Formula; Space group; System; Method; Remark; Result
AgAuSn2; P4/mmm; on the lattice of AgInSn2; r²SCAN; doubtful; mean Fermi velocity 8.281 10⁵ m/s
SnSi3; No. 115; at 1 gigapascals; PET-MAD-S 1.6 (machine-learned potential); -; volume 23.2 Å³ per atom